Computed values

Crystal  Space group  System  Method  Remark  Result
ordered Cd₀.₂₅Hg₀.₇₅Se₀.₇₅S₀.₂₅  R3m  -  PBEsol+D3(BJ)  doubtful: it includes the strain energy of another functional's geometry  CdHg₃Se₄–CdHg₃S₄ mixing energy (P-43m endmembers as reference) 3.069 meV atom⁻¹
WRuGe₂(110) surface  Fm-3m  6.5 Å slab  HSEsol+SOC  -  DOS within ~0.2 eV of E_F 0.598 states/eV per atom
Fe4Co3  R-3m  (0001) surface, 11.3 Å film  r²SCAN+rVV10  -  DOS within ~0.2 eV of E_F 0.400 states/eV per atom; degree of spin polarisation around E_F -46.37 %; highest spin magnetic moment among all atomic sites 3.269 μ_B
Sr₂Ga₃  Fdd2  -  PBEsol  -  elastic-constant Debye temperature T_D 243.2 K
Zr₄In₂N(110) surface  I4₁/amd  7.8 Å slab  r2SCAN  -  workfunction 3.50 eV
Sr₄Ca₂SSe₃Te₂  C2/m  -  r2SCAN  doubtful  effective mass of electrons 0.38 mₑ
TlInBr₃  R3  Ga substitutional on Tl (GaTl) (site 1 of 2), 1 out of 6  PET-OMAD-S (machine-learned potential)  -  energy of substitution 0.79 eV
MgFe₂  P6₃/mmc  neutral vacant Mg site (VMg), 36-atom supercell, Mg-rich conditions  PET-OMat-S (machine-learned potential)  -  E_form 2.48 eV
AgTlO2  R-3m  Au substituting for Ag, 25% Au  PBEsol  -  DOS within ~0.4 eV of E_F 0.290 states/eV per atom
SrCu  Pnma  neutral interstitial Sr (Srᵢ), 32-atom supercell, Sr-rich conditions  LDA  doubtful: it includes the strain energy of another functional's geometry  E_form 1.03 eV
Pt₃NiO₈  -  neutral vacant O site (VO) (next to 1 Ni and 2 Pt) in a sheet, 36-atom simulation cell  HSE06  -  valence band maximum below the vacuum level 8.18 eV
Ti5MoCo4  P4/mmm  neutral Ti vacancy (site 1 of 3), 40-atom cell  r2SCAN  -  DOS within ~0.4 eV of E_F 0.912 states/eV per atom
ordered CuAl₀.₅In₀.₅S₂  C2  -  r2SCAN  -  volume per atom 19.7 Å³ per atom
LaAuN(100) surface  P4/nmm  9.1 Å slab  r2SCAN  -  DOS within ~0.2 eV of E_F 0.213 states/eV per atom
chalcopyrite CuGaTe2  I-42d  Fe substituting for Cu, 1 in 8  r2SCAN  -  lattice parameter a 6.044 Å; cell length c 12.03 Å; average bond length at the dopant site (4 nearest neighbors) 2.595 Å; lattice volume change on a per-atom basis 0.441 %
La3Ir  Pnma  -  r2SCAN  -  volume per atom 31.5 Å³ per atom
La₃Te₂S  P-3m1  -  HSE06  doubtful: it includes the strain energy of another functional's geometry  enthalpy of formation -1.97 eV atom⁻¹
Cs2PdAuO4  Amm2  neutral Pd interstitial, 32-atom cell  r2SCAN  -  largest displacement of a host atom 2.752 Å
Ga₅AlP₆  Pmm2  N substitutional on P (NP) (site 1 of 4), 1 out of 12  HSE06  -  calculated widest gap in the density of states around E_F 1.406 eV; calculated highest occupied to lowest unoccupied eigenvalue gap 1.406 eV
ordered Sr₁.₅Ca₀.₅AuZn₃  Pm  -  r2SCAN  -  theoretical density 6.553 g/cc; avg. NN distance r_NN 2.830 Å; lattice parameter a 7.660 Å; length of lattice vector b 4.616 Å; cell length c 7.806 Å; ∠(a, c) of the conventional cell 90.66 °
HfZr₄C₄N(110) surface  I4/mmm  4.6 Å slab  PBEsol  -  workfunction 2.91 eV
Hf₂TiMoSi₂  P2₁/m  -  r2SCAN  -  enthalpy of formation -0.76 eV atom⁻¹
Pd₂AuSnSb  P3m1  Pb substitutional on Sn (PbSn), 1 out of 6  r²SCAN+rVV10+SOC  doubtful: it includes the strain energy of another functional's geometry  energy of substitution 0.58 eV
cubic perovskite BaNbO₃  -  -  PBEsol  -  DOS within ~0.4 eV of E_F 0.244 states/eV per atom